SrMnInBr5 [C2/c] by r²SCAN+U+rVV10 → Mn quadrupolar coupling constant C_Q (absolute value) 12.0 MHz, maximum manganese nuclear quadrupole resonance (NQR) frequency 3.37 MHz, principal EFG component V_zz at the In site 6.83 ×10²¹ V/m², η of the EFG at In 0.41, In quadrupolar coupling constant C_Q (absolute value) 128 MHz, maximum indium nuclear quadrupole resonance (NQR) frequency 21.0 MHz
Ag3TeSe3Br [R3m, rhombohedral] by r²SCAN+rVV10 → heat of formation -0.1 eV atom⁻¹